Calculated properties

- KZnAs (space group P63/mmc), +1.5% uniaxial strain along [0001]: GGA-PBEsol strain-induced change in total energy 0.609 meV/atom, longitudinal stress in uniaxial tension (+) or compression (−) 0.597 GPa
- AlB2-type HfB2 (space group P6/mmm), -1.6% uniaxial strain along [0001]: PET-OMAD-S (machine-learned potential) strain-induced change in total energy 2.556 meV/atom, longitudinal stress in uniaxial tension (+) or compression (−) -5.223 GPa
- ordered CdS0.5Se0.5 (space group P-4m2), -2.4% biaxial strain in the (001) plane: MACE-MPA-0 (machine-learned potential) strain-induced change in total energy 3.764 meV/atom, average in-plane stress (tensile positive) -0.907 GPa
- rutile-type rhodium(IV) oxide, -4.5% biaxial strain in the (110) plane, other dimensions held: PET-MAD-S 1.6 (machine-learned potential) strain-induced change in total energy 100.6 meV/atom, average in-plane stress (tensile positive) -39.23 GPa
- rock-salt lanthanum monotelluride, -4.5% biaxial strain in the (111) plane: MACE-MPA-0 (machine-learned potential) strain-induced change in total energy 20.96 meV/atom, average in-plane stress (tensile positive) -2.141 GPa
- PtS (space group P42/mmc), -2.25% uniaxial strain along [001], other dimensions held: GFN1-xTB (tight binding) (remark: doubtful: it relaxed to a cell whose proportions differ from the given one's by over 8%) strain-induced change in total energy 7.389 meV/atom, longitudinal stress in uniaxial tension (+) or compression (−) -5.847 GPa
- CaCd2P2 (space group P-3m1), +1.2% biaxial strain in the (0001) plane: DFT-LDA strain-induced change in total energy 2.749 meV/atom, average in-plane stress (tensile positive) 1.843 GPa
- rock-salt strontium monoselenide (space group Fm-3m), +3% biaxial strain in the (001) plane, other dimensions held: PET-OMat-S (machine-learned potential) strain-induced change in total energy 16.70 meV/atom, average in-plane stress (tensile positive) 2.643 GPa